Simulation summary

According to HSE06, CaMnO₂ (P4/mmm) has a calculated E_gap of 3.72 eV.

According to r²SCAN+rVV10 shifted to the HSE06 gap, C₂₂H₁₇N (C2) has a refractive index n (λ → ∞) of 1.88, an optical dielectric constant of 3.52, a refractive index at 589 nm of 1.96, a birefringence Δn at long wavelengths of 0.327, a 589 nm birefringence of 0.424 and a V-number of 13.

According to r2SCAN, Mg₃In₂Ga₂ (C2/m) has an indium electric field gradient (V_zz) of -8.34 ×10²¹ V/m², an indium electric field gradient (EFG) asymmetry parameter of 0.26, an In quadrupolar coupling constant C_Q (absolute value) of 156 MHz, a highest In NQR frequency of 25.8 MHz, a gallium electric field gradient (V_zz) of 4.28 ×10²¹ V/m² and a gallium electric field gradient (EFG) asymmetry parameter of 0.78.

According to r2SCAN, CaRh₂P₂ (P3₂21) has a V/N of 17.6 Å³/atom.

According to r²SCAN+rVV10 shifted to the HSE06 gap, Na₂CePrSe₄ (P2/m) has a refractive index n at 589 nm for polarisation normal to (100) of 2.19, a refractive index n along [010] at λ = 589 nm of 2.32 and a refractive index for 589 nm light polarised parallel to the c-axis of 2.33.

At the r2SCAN level, PdCuZn6 (C2/m) shows a PDOS(E_F) of palladium 4d orbitals per eV per atom of Pd of 0.13, a PDOS(E_F) of copper 3d orbitals per eV per atom of Cu of 0.062 and a PDOS(E_F) of zinc 3d orbitals per eV per atom of Zn of 0.005.

According to r²SCAN+U, TlMnF6 (P-1) has a density of states effective mass for electrons of 2.1 mₑ, a N_C (300 K) of 7.7e+19 per cm³, a ΔE to next CB (same spin) of 1.02 eV, a hole mass of 29 mₑ, a m_h* (DOS) of 14 mₑ and an effective valence band density of states (300 K) of 1.3e+21 per cm³.

At the HSE06 level, NiIr3O6 (P2/m) shows a calculated E_gap of 0.00 eV.